| formula | symmetry | theory | remark | result |
|---|---|---|---|---|
| Ag2GaAlS4 | I-4, No. 82 | HSE06 hybrid DFT | - | calculated minimum vertical gap between the valence and conduction bands 2.74 eV; calculated band gap with SOC 2.73 eV |
| Ga16Mo7SeO48 | Fmmm, No. 69 | r2SCANh | - | magnetic moment per atom 0.00 μB per atom |
| (1 1 2)-oriented ScZr2Sb surface | P42/mmc, No. 131 | r2SCAN meta-GGA | - | surface energy γ 1.20 J m⁻² |
| CsSc3Te4 | P63/mmc, No. 194 | r2SCAN+rVV10, with faces that a learned potential relaxed and DFT didn't | - | formation energy of a 5 nm nanoparticle from MLIP-relaxed slabs (no DFT relaxation) -1.251 eV per atom |
| Cs3RbCu4(SO4)8 | P-1, No. 2 | r2SCAN+U | - | calculated band gap E_g 0.72 eV |
| Sr2H3I | P-3m1 | r2SCAN meta-GGA | - | compression modulus 35 GPa |
| Ag3AsSe4 | Pmn21 | r2SCAN meta-GGA | - | compression modulus 35 GPa |
| CaGaO(BO3) | Ccc2, No. 37 | the study of doping limits (r2SCAN, against HSE06's band edges) | - | lowest Fermi level attainable by p-type doping, referenced to the VBM 1.25 eV |
| Tl16Hg7WTe16 | P1 | r2SCAN meta-GGA | - | density 8.19 g/cc; ΔE vs. competing phases 71 meV atom⁻¹; atomization energy per atom 2.25 eV per atom |
| (0 0 1)-oriented Sb3AsTe6 surface | Pmc21, No. 26 | band alignment in G0W0 (on r2SCAN's bands) | from the mean of two unlike faces | quasiparticle ionisation energy (IE) from G_0W_0 5.16 eV; G0W0 electron affinity of the most stable surface 4.52 eV |
| Rb2TiW3O12 | R-3m | r2SCAN meta-GGA | - | ε_∞ (r2SCAN) 5.19 |
| Sc5Ni4Si6 | Immm, No. 71 | DFT (PBEsol) | - | magnetic moment per atom 0.00 μB per atom |
| Sc2Fe3Ru | P63/mmc, No. 194 | r2SCAN meta-GGA | - | largest local moment 2.65 Bohr magnetons; spontaneous magnetization 0.80 T; unsigned degree of spin polarisation at E_F 18 %; energy gain of the FM state over the most stable alternative spin configuration 36 meV per magnetic atom |
| Mg(SH)Cl | P63mc, No. 186 | the RPA on parting layers (on PBEsol's orbitals, with r2SCAN+rVV10's spacing and relaxation) | - | RPA exfoliation energy 16.2 meV/Å² |
| karrooite (MgTi2O5) | Cmcm | r2SCAN+rVV10 | - | magnetic moment per atom 0.00 μB per atom |
| (0 1 3)-oriented Pt3SnBi5 surface | P2/m, No. 10 | r2SCAN meta-GGA | on (013), next to Pt and Sn | r2SCAN energy of H2 fragments coadsorbed on neighboring sites 0.06 eV |